Al2Zn3Te6 in No. 146 / DFT-r2SCAN / band gap Eg neglecting spin-orbit coupling (r2SCAN) 2.18 eV
LaRhF6 in R-3 / DFT-r2SCAN / band gap Eg neglecting spin-orbit coupling (r2SCAN) 2.62 eV